DFT results

- Nb₄Ru₅In in P4/mmm: DFT-r2SCAN abs. cross section per particle volume (small sphere in water, 400–700 nm) 7.3 μm²/μm³, abs. cross section per particle volume (small sphere in water, 700–1350 nm) 4.5 μm²/μm³
- KNpI₆ in C2/m: r2SCAN+rVV10 shortest Np–I bond length 2.92 Å, shortest K–I bond length 3.44 Å
- Cu₈ZnIn₃ in R3m: DFT-r2SCAN orbital-resolved DOS at E_F for Cu 3d (eV⁻¹ per Cu atom) 0.11, orbital-resolved DOS at E_F for Zn 3d (eV⁻¹ per Zn atom) 0.008, orbital-resolved DOS at E_F for In 5s (eV⁻¹ per In atom) 0.069, orbital-resolved DOS at E_F for In 5p (eV⁻¹ per In atom) 0.50
- Y₂Au₆Al₃ in R-3c: DFT-r2SCAN Y 4d orbital occupancy per atom 2.0, band center ε_4d − E_F of occupied Y states -2.66 eV, Au 5d orbital occupancy per atom 9.6, band center ε_5d − E_F of occupied Au states -5.28 eV, Al 3p orbital occupancy per atom 2.6, band center ε_3p − E_F of occupied Al states -3.86 eV
- CaPd₄Sn₁₂ in Im-3: DFT-r2SCAN shortest Pd–Sn bond length 2.67 Å, shortest Ca–Sn bond length 3.58 Å
- La₂GaSi₂ in Immm: DFT-r2SCAN Ga 4p orbital occupancy per atom 2.1, band center ε_4p − E_F of occupied Ga states -2.49 eV, Si 3p orbital occupancy per atom 2.8, band center ε_3p − E_F of occupied Si states -2.50 eV
- CaAl₂Si₃O₁₀·2H₂O in Cc: DFT-r2SCAN stiffness coefficient c44 50.4 GPa, stiffness coefficient c55 26.4 GPa, stiffness coefficient c66 27.0 GPa, stiffness coefficient c15 4.9 GPa, stiffness coefficient c25 4.0 GPa, stiffness coefficient c35 13.7 GPa
- Y2RhCu in P21/m: DFT-r2SCAN stiffness coefficient c11 112 GPa, stiffness coefficient c12 82.3 GPa, stiffness coefficient c13 51.8 GPa, stiffness coefficient c22 111 GPa, stiffness coefficient c23 80.6 GPa, stiffness coefficient c33 107 GPa